| compound | case | method | remark | result |
|---|---|---|---|---|
| Au at the coincidence interface of Cu(111) with Ta-terminated trigonal Ta2N(0001) | one solute atom per 0.72 nm², matched at 13:9 surface cells, rotated by 13.9°, Ta2N strained by -1.2% and -1.2% | r²SCAN | not checked against measurements; an idealized interface, with no sites tried inside the Ta2N; the conductor would break within itself first | free-surface segregation energy from a substitutional site in bulk Cu (negative if bound) (solute on the Cu fracture surface) -0.63 eV |
| Ni at the fcc Cu Σ17(410)[001] symmetric tilt grain boundary | 0.79 nm² per solute atom | r²SCAN | not checked against measurements | free-surface segregation energy from a substitutional site in bulk Cu (negative if bound) (solute at its most stable site on either fracture surface) 0.00 eV |
| Cr at the coincidence-lattice interface between Cu(111) and Si-terminated 3C-SiC(111) | 1 solute per 0.72 nm², 13:9 surface unit cell match, twist angle 13.9°, SiC strain -1.4% and -1.4% | r²SCAN | not checked against measurements; an idealized interface, with no sites tried inside the SiC; the conductor would break within itself first; includes a transfer of charge that parted faces wouldn't have | free-surface segregation energy from a substitutional site in bulk Cu (negative if bound) (solute on the SiC fracture surface) -0.60 eV |